Simulation summary

r2SCAN meta-GGA gives argon trapped by the nickel vacancy in Ni3Si [Pm-3m, no. 221] (Ar coordinated by 11 Ni and 1 Si, one Si displaced from its lattice site onto the Ni sublattice) a Bader charge on Ar of -0.19 e and an Ar Bader volume of 13.0 Å3.

r²SCAN+rVV10 gives SiMe3(NHSiMe3) adsorbed on bare rutile TiO2(110) (associative (non-dissociative) adsorption at 0.87 nm⁻²) a shortest bond length between an C atom of the adsorbate and an Ti atom of the surface of 2.75 angstrom, a shortest bond length between an N atom of the adsorbate and an Ti atom of the surface of 2.62 angstrom, a closest H···O hydrogen-bonding contact, adsorbate N-H as donor of 2.17 angstrom, a largest change in Si-N bond length on adsorption of 0.067 angstrom, a largest change in N-H bond length on adsorption of 0.019 angstrom and a largest change in Si-C bond length on adsorption of -0.011 angstrom.

HISS predicts that oxygen vacancy in amorphous mixed In–W oxide, metal ratio In:W = 14:1 (remark: a learned potential made the glass; not checked against measurements; single trapped electrons weren't searched, and may be lower in hybrids; some of its traps are shallow in r2SCAN, and may ionise in a larger cell; leaves out sites that trap nothing; at some sites another trap is over 1 eV lower) has a standard deviation of the (+2/0) charge transition level over sites of 0.59 eV, a std. dev. of ε(+2/0) across sites, each charge state taken after any hop to lower energy of 0.49 eV and a site-to-site standard deviation of the ε(+2/0) charge-transition level, both charge states at the same site of 0.31 eV.

r²SCAN+rVV10//rev-vdW-DF2 predicts that Ir(CH2CHCH2)(CO)2 adsorbed on Ir(100) (remark: the same calculation in rev-vdW-DF2 missed its lab check) has a ΔEf [Ir(s), CH4(g), H2O(g), H2(g) reference] of 4.08 eV.

DD-PBE0 on HSE06 geometries gives tantalum replacing hafnium (TaHf) in ordered Hf0.5Zr0.5O2 [Pc, no. 7] (polar orthorhombic phase, Hf and Zr in alternate (001) planes, charge 0, spin 1/2, about C1 symmetry, nucleus: Zr with 7 O at 2.04 to 2.26 Å, 3.46 Å from the atom with the most spin) (remark: not checked against measurements) a ⁹¹Zr nuclear quadrupole coupling constant (NQCC) of 18.5 MHz.

HSE06 on r²SCAN geometries predicts that an O atom (bonded to 2 Ga and 1 Zn; 3.51 Å from the defect) at interstitial H (charge -1; as a hydroxyl; nearest metals Ga at 2.5 Å, Ga at 2.5 Å, Ga at 2.6 Å, Ga at 3.0 Å and Ga at 3.1 Å) in amorphous Ga-Zn oxide (Ga:Zn = 2:1) (remark: such values missed their lab check; a learned potential made the glass; metals trap two of the electrons; includes a lasting rearrangement of the glass) has a ¹⁷O quadrupolar coupling constant C_Q of 6.06 MHz.

r²SCAN on r²SCAN+rVV10 geometries gives a surface O atom (bonded to H and Hf, and to Al of the adsorbate; level with the adsorbate-free surface's top heavy atom; one of 2 alike) beside intact adsorbed AlMeCl2 on amorphous HfO2 bearing 6.7 OH groups per square nanometer (coverage 0.84 × 10¹⁴ cm⁻²) (remark: one small patch, and a learned potential made the glass; partly dissociated, with a bond stretched by over 18%) an initial-state Bader charge of O (no core hole) of -1.40 e and a final-state Bader charge of O, including the core-hole charge of -0.86 e.

r²SCAN+rVV10 gives a freestanding (101)-oriented tetragonal Hf0.5Zr0.5O2 (P42/nmc) thin film with a thickness of 6 cation layers (indexed on a 3.6 × 3.6 × 5.2 Å cell, Hf and Zr in alternate planes, 1×2 cell, bare, doped with 2 Y for Hf and 1 O vacancy per 90 Å² cell, dopants in the outermost cation layer at the face with the lower vacuum level before doping) (remark: not checked against measurements; the doped film is only metastable) an average ECN of Y of 6.5, a mean Y–ligand bond length of 2.337 angstrom, an average Bader charge of Y of 2.26 e, an Y–Y NN distance of 7.12 angstrom, a shortest Y–V_O distance of 4.19 angstrom and an avg. bond-vector change (far from dopants) of 0.04 angstrom.

G0W0@ωB97X-D3(BJ)//ωB97X-D3(BJ) predicts that gaseous Ir(NMe2) (name: (dimethylamido)iridium) (remark: not checked against measurements) has an electron binding energy of occupied level 1, numbered downward from the highest with degenerate levels taken together of 7.2 eV, an electron binding energy of occupied level 2, numbered downward from the highest with degenerate levels taken together of 7.5 eV, an electron binding energy of occupied level 3, numbered downward from the highest with degenerate levels taken together of 7.9 eV, an electron binding energy of occupied level 4, numbered downward from the highest with degenerate levels taken together of 8.1 eV, an electron binding energy of occupied level 5, numbered downward from the highest with degenerate levels taken together of 8.7 eV and an electron binding energy of occupied level 6, numbered downward from the highest with degenerate levels taken together of 8.9 eV.

DD-PBE0 on HSE06 geometries predicts that Ga on Mg's site next to a vacancy of Mg in MgO [Fm-3m] (charge 0, spin 1/2, about Cs symmetry, nucleus: O with 6 Mg at 2.08 to 2.14 Å, 2.93 Å from the atom with the most spin) (remark: HSE06, which gave the structure, may spread the hole too far) has an isotropic part of the ¹⁷O hyperfine tensor of -3.15 MHz, a ¹⁷O dipolar hyperfine coupling T (A∥ = a_iso + 2T) of -4.78 MHz, a quadrupolar coupling constant χ of oxygen-17 of -0.75 MHz and a spin density integrated over the atom's Voronoi cell of 0.025 electrons.

harmonic transition-state theory on RPBE//rev-vdW-DF2 predicts that the reaction HfH(cyclo[CCHCHCHCH])Cp(NH)Cl* → HfHCp(NH)Cl* + cyclo[CCHCHCHCH]* on Hf/N-terminated HfN(100) (remark: the saddle has no imaginary mode on a rigid slab) has a log10 of the forward rate coefficient in s⁻¹ at 200 °C of -6.3, a log10 of the forward rate coefficient in s⁻¹ at 300 °C of -3.0, a log10 of the forward rate coefficient in s⁻¹ at 400 °C of -0.6 and a log10 kb (s⁻¹ per site, unit coverages) at 300 °C of 1.5.

r²SCAN+rVV10//rev-vdW-DF2 predicts that CH3 adsorbed on Co/Si-terminated CoSi(100) precovered with 6.8 CH3 per nm² (surface cell area 1.17 nm²) (remark: the same calculation in rev-vdW-DF2 missed its lab check on clean surfaces; the layer rearranges into a higher form than its reference, and a lower one may exist; the slab's lower magnetic state isn't used) has an adsorption energy E_ads (negative = bound) of -1.33 eV and an E_ads − E_ads(clean surface), positive if weaker of 0.94 eV.

r²SCAN-D4//ωB97X-D3(BJ) predicts that the reactant complex of the gas-phase abstraction Al(CH3CH(CH3)O)(CH3)2 + F → Al(CH3CH(CH2)O)(CH3)2 + HF (doublet) (remark: not checked against measurements) has a ΔH(298 K) relative to separated reactants of -369.3 kJ/mol.

RPBE//rev-vdW-DF2 predicts that the Langmuir–Hinshelwood step CH3CH2OH* + Cl* → CH3CH2O* + HCl* on the (110) surface of Mo precovered with 8.0 Cl per nm² (surface cell area 1.12 nm²) (remark: the layer rearranges into a higher form than its reference, and a lower one may exist; the barrier may be too high, as the path starts above the reactants' lowest state) has an Ea relative to separately adsorbed reactants of 1.30 eV.

r²SCAN+rVV10 gives the band of the rock of CH3 bonded to Si (mixed with the antisymmetric Si-C stretch of CH3 bonded to Si; the 2nd highest in wavenumber of 4 such; one mode per cell) at the reacting site after the step SiMe3Cl → SiMe3* + Cl* on clean alpha-Al2O3 (0001) (cell area 1.4 nm²) (remark: other bonds also changed, which the equation doesn't show; the product may have lower forms) a relative contribution of the named vibration to the band of 55 %.

rev-vdW-DF2//r²SCAN+rVV10 gives the etch step (*O)3Si(OH) + HF(g) + H2O(g) → (*O)2SiF(OH) + *OH + H2O(g) (HF breaking the Si-O back bond, with H2O as the proton's relay) on a-SiO2 surface, OH coverage 4.1 nm⁻² (site with one Si atom initially bonded to four O atoms (1.60, 1.63, 1.64, 1.64 Å), 1.45 nm² surface cell) (remark: not checked against measurements; a better way to the gas may need less; one patch of a glass that a learned potential made; one site of one small amorphous model; the surface is metastable, as it has a lower form) an energy to desorb the gaseous product of 0.70 eV.

harmonic transition-state theory on rev-vdW-DF2 gives the reaction Ti(CH3)(NH3)Cp2* → Ti(CH3)Cp2* + NH3* on N/Ti-terminated TiN(100) (remark: this method missed its lab check on barriers) a log10 of the forward rate coefficient in s⁻¹ at 200 °C of 10.3, a log10 of the forward rate coefficient in s⁻¹ at 300 °C of 10.9, a log10 of the forward rate coefficient in s⁻¹ at 400 °C of 11.3 and a log10 kb (s⁻¹ per site, unit coverages) at 300 °C of 1.5.

r²SCAN+rVV10 predicts that a ferroelectric o-phase (Pca21) ZrO2 (001) layer between two grounded Mo (110) contacts (8 cation planes thick, bcc Mo strained to fit the film, abrupt single-domain model, polarization counted from cubic fluorite, with 1 O added for each outermost cation at its top interface, polarized away from the top interface) (remark: not checked against measurements) has a change in electron barrier height at the top interface relative to the stoichiometric interface of 0.28 eV.

r²SCAN+rVV10 with HSE06 band edges gives interstitial Pd in trigonal Te [P3121] (remark: an unsure finite-size correction; a lower state may be missing; spin-orbit coupling matters here, and is left out; less sure for a partly filled d or f shell; a charge may not be stable; this method missed its lab check) a trap level Et − Ev (2+/0) of 0.10 eV and a trap depth Ec − Et (2+/0) of 0.52 eV.

r²SCAN with semicore states gives an O atom (bonded to 1 In and 2 Ga at 1.86 to 2.17 Å) in amorphous indium gallium oxide with an atomic In:Ga ratio of 2:1 (defect-free, melt-quenched sample 8) (remark: such values missed their lab check; a learned potential made the glass; the sign means little, as η is near 1) a ¹⁷O quadrupolar coupling constant C_Q of -4.91 MHz.

r²SCAN+rVV10//rev-vdW-DF2 predicts that an adlayer of ZrCp on Al-terminated D023-ZrAl3(110) (2.45 nm² cell) (remark: not checked against measurements; a forced packing, past saturation) has a mean formation energy per adsorbate at 4.9 per nm², against Zr(s), CH4(g) and H2(g) of 5.11 eV.

HSE06 hybrid DFT predicts that the arsenic–vacancy pair (AsC–VC) in C [Fd-3m, no. 227] (spin magnetic moments of 1 and 0 μB in charge states 0 and -1, respectively) has a mass-weighted displacement ΔQ between charge states 0 and -1 of 0.25 amu^½ Å and a ΔR_max between charge states 0 and -1 of 0.04 angstrom.

harmonic transition-state theory on rev-vdW-DF2 gives the reaction NiCp(NO)* → Ni(NO)* + (Cp)* on Ni/Si-terminated NiSi(111) precovered with 2.6 Si per nm² (surface cell area 1.16 nm²) (remark: this method missed its lab check on clean surfaces' barriers; the path may rise further; only an estimate, as no saddle converged; may be too fast, as any rise to the separated fragments isn't counted) a log10 of the reaction probability per incident gas molecule at 300 °C of 0.0.

r2SCAN meta-GGA predicts that the chlorine–gallium complex (ClC–GaSi) in 4H-SiC (minimum-energy configuration at every charge state) (remark: not checked against measurements) has a min eig(Pij), elastic dipole tensor, q = +1, EF − E_VBM = 0 (positive for expansion) of 14.0 eV, an intermediate principal value of the elastic dipole tensor (positive = expansive) for charge state +1, Fermi level at the VBM of 23.3 eV and a largest principal value of the elastic dipole tensor in charge state +1 with the Fermi level at the VBM (positive for lattice expansion) of 25.8 eV.